Calculated properties

Compound, Symmetry, Functional, E_form [eV per atom]
rhombohedral sodium bismuth sulfide, "R3̄m, #166", r2SCAN+rVV10, -0.89
trigonal nickel pyroarsenate, "P3̄, #147", r2SCAN+rVV10, -1.22
tetragonal Th₃Ni₈Ge₈, "I4/mmm, #139", r2SCAN meta-GGA, -0.57
tetragonal Rh₂Pd₂HgGa₃, "P4/mmm, #123", r2SCAN meta-GGA, -0.58
monoclinic In₅P₈S₅, "C2, #5", optB86b-vdW, -0.28
monoclinic Pr₂IrAg, "P2₁/m, #11", r2SCAN meta-GGA, -0.52
monoclinic Al₃MoO₆, "P2₁/m, #11", r2SCAN+U, -2.99
Y3N2F3, R-3m, r2SCAN meta-GGA, -3.06
cubic Th₃Cu₃Sb₄, "I4̄3d, #220", r2SCAN meta-GGA, -0.66
triclinic TaNb₃₈O₄₀, "P1, #1", r2SCAN meta-GGA, -2.22
LiZn5Ti12O30, Cm, r2SCAN meta-GGA, -2.87
cubic NbGe, "P2₁3, #198", r2SCAN meta-GGA, -0.39
monoclinic Cs₃InO₃, "P2₁/c, #14", HSE06 hybrid DFT, -1.32
HfCo15Ga16, Fm-3m, r2SCAN meta-GGA, -0.16
hexagonal CoReN₂, "P6̄m2, #187", r2SCAN meta-GGA, -0.03
tetragonal Ta₄RePt₂, "I4/mmm, #139", r2SCAN meta-GGA, -0.54